Formula & Symmetry & System & Functional & Remark & Result \\
\hline
the aqueous cleavage of the Zn-O bond of Zn(OH)(H2O)2-OIn(OH)2(H2O) (a cluster model of an oxide of In, Ga, Zn or Sn, such as IGZO or ITO) by water & - & 3 further explicit waters, in pure water, hydrolysis & r²SCAN-D4/SMD//B3LYP-D4 & this method missed its lab check; includes the metal's uptake of water; the metal may hold too few waters; forms with a further bridge, which can be much lower, were left out & Gibbs energy of the reactant complex relative to the separated reactants (25 °C) -32.9 kJ/mol; Gibbs energy of the transition state relative to the separated reactants (Zn-O breaks, 25 °C) 5.3 kJ/mol; Gibbs energy of the product complex relative to the separated reactants (25 °C) -10.5 kJ/mol \\
α-quartz SiO$_{2}$ & P3$_{2}$21, No. 154 & Al–Hf complex ($\mathrm{Al_{Si}}$–$\mathrm{Hf_{Si}}$), charge 0, spin 1/2, about C1 symmetry, nucleus: Si with 4 O at 1.60 to 1.62 Å, 3.48 Å from the atom with the most spin & hybrid DFT (HSE06) & HSE06, which gave the structure, may spread the hole too far; the isotropic part lacks core polarization & principal ²⁹Si hyperfine value (smallest in size) 11.8 MHz; principal ²⁹Si hyperfine value (middle in size) 14.1 MHz; principal ²⁹Si hyperfine value (largest in size) 14.5 MHz \\
4H-SiC (0001) bearing a single OH on each uppermost Si atom & - & ordered monolayer of the silanetriol C11H26O3Si (O-H* + R-Si(OH)3 → O-Si(OH)2R* + H2O, R = undecyl), 4.07 molecules per nm², 1 per cell & BEEF-vdW on rev-vdW-DF2 geometries & this kind of calculation missed its lab check; on the hexagonally stacked one of this polytype's two terraces; such changes were mostly too negative; the silanes aren't cross-linked; the uncoated slab has two close forms, which differ in work function & change in work function on coating (the step in the vacuum level, with no band bending) 0.73 eV \\
substitutional F on the O site in amorphous In-Zn-O (In:Zn = 1:2) & - & at an O site originally bonded to Zn at 1.99 Å, In at 2.17 Å, In at 2.19 Å, In at 2.35 Å & DD-PBE0 & a learned potential made the glass; not checked against measurements; one site in one model & Fermi level, counted upwards from the conduction band minimum, at which the ion takes two electrons and parts into a neutral O vacancy and a distant ion (charge +1) 0.95 eV \\